DFT results

## Bi2Sb2SSeTe4 (space group No. 8)
LDA results
remark: doubtful: it includes the strain energy of another functional's geometry
energy of mixing from Sb4SSeTe4 and Bi4SSeTe4 in the Cm structure: -1.336 meV/atom